* α-GeTe in R3m, +2.25% shear strain between [0001] and [1-100]: SCAN computed band gap 0.38 eV; vs measured: unstrained GeTe (R3m): optical gap 0.5 eV
* CdHgSe₂ in P4̄m2, at p = 8 GPa: HSE06 hybrid DFT computed band gap 0.80 eV
* Bi2WO6 in Aea2, -1.5% uniaxial strain along [010]: SCAN+rVV10 computed band gap 2.47 eV
* Mg₂Sb₂SeS₃I₂ in Cm: vdW-DF computed band gap 1.19 eV
* NiAgAl2 in R3m: HSE12s+SOC computed band gap 0.00 eV
* Ti4SnC2Se in P-6m2: optB86b-vdW computed band gap 0.00 eV
* Cd3HgSeTe3 in R3m: HSE06 hybrid DFT computed band gap 0.85 eV
* W₂MoSi in Ama2: SG4 computed band gap 0.00 eV
* SnSe₂O₆ in P2₁/c, -1.2% (100) biaxial strain: r2SCAN meta-GGA computed band gap 4.04 eV
* CdZnGe₂Bi₄ in I4̄, -3% (001) biaxial strain: GGA-PBEsol computed band gap 0.00 eV
* BeZnSeTe in Pmm2, +0.5% uniaxial strain along [001]: GLLB-SC computed band gap 2.28 eV
* CaTlSbBr₂Cl₄ in C2, -1.5% uniaxial strain parallel to [001]: r2SCAN meta-GGA computed band gap 3.22 eV
* ZnSiN₂ (zinc silicon nitride) in R3m, at p = 6 GPa: LMBJ computed band gap 1.49 eV
* Pb₃SeTe₂ in Immm, -1% (001) biaxial strain: LC-ωPBE computed band gap 4.17 eV
* BaAl in Cmcm: HSE06 hybrid DFT computed band gap 0.00 eV
* MgSc₂Zr in P4mm: HSE06 hybrid DFT computed band gap 0.00 eV
* Sr2CaPbTe4 in P2/m, +0.5% uniaxial strain along [001]: GW (G0W0 from r2SCAN) computed band gap 3.00 eV
* Cd₃In₂O₆ in R3m, at the lattice parameters of Mg₃In₂O₆: DD-r2SCANH computed band gap 2.21 eV
* KLuTe₂ in R3̄m: DD-r2SCANH computed band gap 2.55 eV
* AgZnAlS₃ in Cm: rev-vdW-DF2 computed band gap 1.27 eV
* PdSn in P6₃/mmc: HISS computed band gap 0.00 eV; vs measured: PdSn (B31, Pnma): band gap 0 eV (a metal, no gap)
* Nb3Ru4Ag in I4/mmm: GGA-PBEsol computed band gap 0.00 eV
* Li₂YO₆I in R3̄, at p = 12 GPa: HSE12+SOC computed band gap 5.95 eV
* Nb₂AsP in Cm: rev-vdW-DF2 computed band gap 0.00 eV
* NiPSe in P3m1: rVV10 computed band gap 0.00 eV
* YGaH₆ in R3̄m, +1% (0001) biaxial strain: HSE06 hybrid DFT computed band gap 0.00 eV
* Sr₂CaIn₃Bi₆ in C2/m, under +3% shear between [001] and [010]: HSE06 hybrid DFT computed band gap 0.00 eV
* Mg4Al3GaAs4O4 in P1: HSE06 hybrid DFT computed band gap 1.98 eV
* Ca₂ClFAt₂ in P4̄m2: HSEsol computed band gap 3.93 eV
* Ti₂NiAl₃ in R3̄m, at the lattice parameters of Ti₂PdAl₃: HISS computed band gap 0.00 eV
* YSc₂In₂N₅ in Cm, +4.5% (001) biaxial strain: HSE06 hybrid DFT computed band gap 2.41 eV
* Y₄PSb₃ in Cmmm: HSE06 hybrid DFT computed band gap 0.00 eV